## HfO2(-111) (monoclinic, hydroxylated, 2.3 terminal OH nm⁻² + 2.3 bridging OH nm⁻²), surface Hf atom (bonded to 6 O, and to C and Zn of the adsorbate; 1.6 Å below the adsorbate-free surface's top heavy atom) beside intact adsorbed ZnMe2, adsorbed at an areal density of 0.76/nm²
PBEsol ΔSCF on r2SCAN+rVV10 geometries results
remark: its lab check passed, but had no case like this; less sure for a transition metal in a compound
ΔBE(Hf 4f7/2) vs. the substrate peak: 0.17 eV